Formula; System; Functional; Remark; Result
surface reaction CH2C(CH)OH_ads → CHC(CH)OH_ads + H_ads on single-crystal Ni(111); -; rev-vdW-DF2; not checked against measurements; ΔE_rxn (species adsorbed separately) -0.16 eV
splitting of chemisorbed Al(CH3)Cl into adsorbed Al(CH3) and a chlorine adatom on Al-terminated Al3Ti(110); -; r2SCAN+rVV10//rev-vdW-DF2; this method puts whole depositions too far uphill; ΔE_rxn (species adsorbed separately) 0.26 eV
amorphous Al2O3 with 7.2 OH/nm²; "reaction MoCl5 → MoCl4* + Cl* at a full inhibitor layer of dichlorodimethylsilane (bound by SiMe2Cl2 + H* → SiC2H6Cl* + HCl; 3.6 per nm²), less one molecule per cell,, 1.11 nm² periodic slab model"; r2SCAN+rVV10; "not checked against measurements; in the adsorbed product the ligand only bridges to the surface; one patch of a glass that a learned potential made; the slab has a lower form"; ΔE, separated reactants → adsorbed products -0.10 eV
surface reaction CH3NC(CH3)O_ads → CH3C(O)NCH2_ads + H_ads on single-crystal Ir(111); -; r2SCAN+rVV10//rev-vdW-DF2; not checked against measurements; ΔE_rxn (species adsorbed separately) -0.17 eV
reaction Mo(CH2CHCH2)Cp(CO)2* → Mo(CH2CHCH2)Cp(CO)* + CO* on Mo(321); -; optB88-vdW//rev-vdW-DF2; this method puts whole depositions too far uphill; ΔE_rxn (species adsorbed separately) -0.75 eV
AlHI2* ⟶ AlI2* + H* at the Al-terminated (110) facet of γ-phase TiAl; -; RPBE//rev-vdW-DF2; this method puts whole depositions too far uphill; ΔE_rxn (species adsorbed separately) -0.39 eV
SiF3CH3 dissociation into CH3 and SiF3 on the Ni-terminated (100) surface of δ-Ni2Si (lattice axes b < a < c); -; r2SCAN+rVV10//rev-vdW-DF2; not checked against measurements; ΔE_rxn (species adsorbed separately) -0.26 eV
bare C54-TiSi2(001) slab; "reaction HfCp2Me2 → C12H15Hf* + H* (by C-H scission; HfCp2Me2 = bis(cyclopentadienyl)dimethylhafnium), 1.57 nm² periodic slab model"; optB88-vdW//r2SCAN+rVV10; "not checked against measurements; its electronic state is in doubt; other bonds change too; the slab has a lower form"; ΔE, separated reactants → adsorbed products -0.87 eV